- MgZn3S2Se2 in P3m1, #156, As_{S} (site 2 of 4), 1/12 substitution: HSE06 (remark: doubtful: the run may have ended in a false, metastable or unconverged electronic or spin state) calculated widest gap near the Fermi level 2.306 eV
- LaY5Ni4Au4 in P1, #1: HSE06 energy of formation -0.7 eV per atom
- MgZnO2 in Pmm2, #25, Ag_{Zn} (site 2 of 3), 1/8 substitution: PBEsol net spin moment of the cell 1 μB, largest spin moment on one atom 0.278 μB
- HgZnTe2 in I-42d, #122: LDA (remark: doubtful: it includes the strain energy of another functional's geometry) energy of formation -0.3 eV per atom
- Sn2Ge3 in I41, #80, neutral Sn_{Ge} (next to 3 Ge and 1 Sn), in the tin-rich limit, using a cell of 30 atoms: PET-MAD-S 1.6 (machine-learned potential) defect formation energy 0.1 eV
- Sc6PAs5 in C2/m, Te substituting for As (site 3 of 3), 1 in 20: r2SCAN lattice constant a 6.699 Å, lattice constant b 11.60 Å, lattice constant c 6.692 Å, mean distance from the doped site to its 6 nearest neighbours 2.878 Å, change in volume per atom 1.003 %
- Ir5Sn7 in I4mm, Pt substituting for Ir (9-fold site), 1 in 15: HSE06 substitution energy -0.3 eV
- FeIrPt6 in I4/mmm, #139: LDA (remark: doubtful: it includes the strain energy of another functional's geometry) energy of formation -0.1 eV per atom
- Ta2WN3 in P31m, #157, Mo_{Ta}, 1/12 substitution: rev-vdW-DF2 (remark: doubtful: the cells may differ in a second way, such as a distortion that only some of them made, so their differences needn't come from the stated change) density of states within about 0.4 eV of the Fermi level 0.420 states/eV per atom
- In3AlAs4 in R3m, #160, neutral V_{As} (site 6 of 8), 48-atom supercell, referenced to the pure elements: r2SCAN+D3(BJ)-ATM (remark: doubtful: it includes the strain energy of another functional's geometry) defect formation energy 2.8 eV
- Pd4Ag5 in I4/mmm: r2SCAN density of states within about 0.2 eV of the Fermi level 0.332 states/eV per atom
- HfSi3Ge3C7 in Cm, #8: PBEsol energy of formation 0.1 eV per atom
- Mg3Pt2PdGa3 in P-62m, #189: HSEsol density of states within about 0.2 eV of the Fermi level 0.316 states/eV per atom
- MgRhSb in F-43m, (110) surface, 10.9 Å film: HSE06 (remark: doubtful: it includes the strain energy of another functional's geometry) surface energy 1.0 J/m²
- In2Al3PAs4 in I-4m2, #119, Ge_{As} (site 1 of 2), 1/12 substitution: r2SCAN substitution energy 1.8 eV
- Pd8AuSn2 in C2/m, (001) surface, 12.1 Å film: r2SCAN surface energy 1.4 J/m²
- TaSe3 in P21/m, #11, Pd_{Ta} (site 2 of 2), 1/8 substitution: MACE-MPA-0 (machine-learned potential) (remark: doubtful: it includes the strain energy of another functional's geometry) substitution energy 2.7 eV
- Al5P3Sb2 (100) surface in Imm2, #44, t_film = 8.1 Å: HSE06 calculated smallest direct gap 1.810 eV
- In3AlP3As in Cm, neutral As vacancy (site 2 of 2), 32-atom cell: r2SCAN+rVV10 (remark: doubtful: the moment doesn't fit the electron count, so bands are partly filled on this k-mesh) calculated widest gap near the Fermi level 0.353 eV, calculated gap between filled and empty levels 0.000 eV
- GdSF in P4/nmm, #129, As_{S}, 1/8 substitution: HSE06 calculated gap between filled and empty levels 0.735 eV, net spin moment of the cell 57 μB, largest spin moment on one atom 6.914 μB
- LaCu2GeSi in I4mm: r2SCAN+SOC density of states within about 0.4 eV of the Fermi level 0.272 states/eV per atom
- TiV2C2 (11-20) surface in R-3m, #166, t_film = 5.9 Å: HSE03 calculated band gap 0.0 eV
- Pb3SnSSe3 (010) surface in Cm, #8, t_film = 4.2 Å: HSE12+SOC ionization potential 5.3 eV
- LaNiAs2 (100) surface in P4/nmm, #129, t_film = 5.9 Å: BLYP density of states within about 0.2 eV of the Fermi level 0.852 states/eV per atom
- CsRbZn2P2 in P-3m1, #164: HSE06 volume 28 Å³ per atom
- Y3Sb2Se in P-3m1, (11-20) surface, 8.5 Å film: PBEsol density of states within about 0.2 eV of the Fermi level 0.414 states/eV per atom
- BaPt2Ga2 in P4/nmm, neutral Ba vacancy, 30-atom cell: r2SCAN density of states within about 0.4 eV of the Fermi level 0.490 states/eV per atom
- RbAuC2 (110) surface in P4/mmm, #123, t_film = 6.3 Å: r2SCAN ionization potential 4.8 eV
- delafossite CuAlO2 in R-3m, Zr substituting for Cu, 1 in 16: HSE06 calculated widest gap near the Fermi level 1.442 eV, calculated gap between filled and empty levels 1.036 eV, net spin moment of the cell 3 μB, largest spin moment on one atom 0.689 μB
- Ni4Cu3 in I4/mmm, #139: r2SCAN volume 11 Å³ per atom
- Sc2Ni12P7 in P-6, Ta substituting for Sc (15-fold site), 1 in 4: PBEsol density of states within about 0.4 eV of the Fermi level 0.514 states/eV per atom
- TiMo2VS8 in P3m1, #156, Sc_{Mo} (site 1 of 2), 1/6 substitution: LDA density of states within about 0.4 eV of the Fermi level 0.418 states/eV per atom, spin polarisation near the Fermi level -7.11 %, net spin moment of the cell 2.03 μB, largest spin moment on one atom 0.677 μB